First-principles data

r2SCANh gives As₂MgP₂ (No. 14) (remark: doubtful: it includes the strain energy of another functional's geometry) an energy of mixing from MgP4 and MgAs4 in the P21/c structure of 35.03 meV/atom.
PBEsol gives the Co₂Cu₅ (100) surface (No. 12) (thickness t = 4.1 Å) a density of states within about 0.2 eV of the Fermi level of 0.806 states/eV per atom, a spin polarisation near the Fermi level of -53.42 % and a largest spin moment on one atom of 1.735 μB.
PBEsol gives InGa2AlAs4 (Pmm2) a calculated widest gap near the Fermi level of 0.350 eV and a calculated gap between filled and empty levels of 0.350 eV.
HSE06 gives the BH₃Na (010) surface (No. 2) (thickness t = 12.7 Å) a calculated band gap of 4.88 eV.
GAM predicts that the IrNiSrZn (11-20) surface (No. 160) (thickness t = 4.2 Å) has a density of states within about 0.2 eV of the Fermi level of 0.761 states/eV per atom.
DD-r2SCANH gives a neutral vacancy on the Na sublattice (site 1 of 2) in BiI₆Na₂Tl (No. 146) (30-site supercell) (remark: doubtful) a calculated widest gap near the Fermi level of 2.316 eV, a net spin moment of the cell of 0.500 μB and a largest spin moment on one atom of 0.107 μB.
LDA predicts that the C₂ScSe₂Y₃ (11-20) surface (No. 156) (thickness t = 9.1 Å) (remark: doubtful: it includes the strain energy of another functional's geometry) has a surface energy of 1.60 J/m2.
r2SCAN+D3(BJ)-ATM+SOC predicts that an isolated sheet of GaInSTe (No. 160) (3-layer) (remark: doubtful) has an electron affinity of 5.43 eV.
HSE06 predicts that the CdGeO₆Te (11-20) surface (No. 149) (thickness t = 7.6 Å) has an electron affinity of 5.76 eV.
r²SCAN gives InO₄Pd₂ (No. 15) a lattice constant a of 7.973 Å, a lattice constant b of 9.982 Å and a lattice constant c of 5.636 Å.
DD-RSH-CAM predicts that AsGa₆P₄Sb (No. 6) has a calculated widest gap near the Fermi level of 1.101 eV and a calculated gap between filled and empty levels of 1.101 eV.
HSE06 predicts that a neutral vacancy on the Ta sublattice (next to 10 Ir and 2 Ta) in Ir₅Ta₃ (No. 65) (32-site supercell) has a density of states within about 0.4 eV of the Fermi level of 0.417 states/eV per atom.
r2SCAN-L predicts that Pt12HfIn7 (P3m1) (far pair) (remark: doubtful: it includes the strain energy of another functional's geometry) has an interaction energy of the pair (negative for attraction) of -0.323 eV.
HSE06 gives a Mo atom occupying a Ta lattice site in CRhTa₂ (No. 166) (substitution level 1/14) a density of states within about 0.4 eV of the Fermi level of 0.393 states/eV per atom.
r²SCAN gives Mn substituting for Al in NiAs-type AlP (P63/mmc) (1 in 18) a lattice constant a of 3.588 Å, a lattice constant c of 5.709 Å, a mean distance from the doped site to its 6 nearest neighbours of 2.509 Å and a change in volume per atom of -0.123 %.
HSE06 predicts that the Ag₃W₅ (100) surface (No. 71) (thickness t = 8.3 Å) has a calculated band gap of 0.00 eV.
HLE17 gives MgCd2SSe2 (Imm2) an electron effective mass of 0.21 m_e.
r²SCAN gives the CoRu₄ (10-11) surface (No. 166) (thickness t = 9.1 Å) (remark: doubtful) a surface energy of 2.94 J/m2.
r²SCAN predicts that a Zn atom occupying a Ga lattice site (site 6 of 6) in AlAs₃Ga₆P₄ (No. 44) (substitution level 1/12) has a calculated widest gap near the Fermi level of 1.599 eV and a calculated gap between filled and empty levels of 0.000 eV.
LDA+U gives Pb2VO2F5 (P-1) a calculated widest gap near the Fermi level of 2.911 eV and a calculated gap between filled and empty levels of 2.911 eV.
r2SCAN+D3(BJ) gives a Ga atom occupying a B lattice site in chalcopyrite BCuSe₂ (substitution level 1/8) a substitution energy of -1.08 eV.
PBEsol predicts that SnGe (P3m1) has a lattice constant a of 4.315 Å and a lattice constant c of 21.35 Å.
HSE06 gives a neutral vacancy on the In sublattice (next to 4 P) in Ga₃In₅P₆Sb₂ (No. 42) (32-site supercell) (remark: doubtful) a net spin moment of the cell of 0.250 μB and a largest spin moment on one atom of 0.127 μB.
r²SCAN predicts that N₄Ta₂Y (No. 63) has a density of states within about 0.4 eV of the Fermi level of 0.150 states/eV per atom.